Computed values

HSE06 gives the (110) surface of MgScPtAu in F-43m (6.9 Å film) a computed E_g of 0.00 eV.
r²SCAN+D4 gives InBi3Te4 in I4/mmm a heat of formation of -0.17 eV per atom.
r2SCAN predicts that the neutral Fe vacancy (site 1 of 3) in Fe3PdTi4 in P4/mmm (32-atom supercell) (remark: doubtful) has an electronic density of states near the Fermi level (within about 0.4 eV) of 0.724 states/eV per atom, a degree of spin polarisation around E_F of -8.47 %, a total spin magnetic moment of the cell of 3.35 μB and a maximum site-projected spin moment of 2.020 μB.
HISS gives IrRhSi2Zn4(11-20) in P-6m2 (4.0 Å thick) a vacuum work function of 4.74 eV.
LDA predicts that CInZr3 in Pm-3m has an electronic density of states near the Fermi level (within about 0.4 eV) of 0.555 states/eV per atom.
SG4 gives the neutral Hg vacancy in a sheet of HgI2 (24-atom supercell) (remark: doubtful) an ionization potential (IP) of 6.05 eV.
PBEsol+D3(BJ) gives the (100) surface of Hg5Se2Te3 in I-4m2 (4.5 Å film) a computed direct band gap of 1.421 eV.
PBEsol predicts that Cu3InO2(010) in Cmce (11.0 Å thick) has an E_surf of 0.18 J/m^2.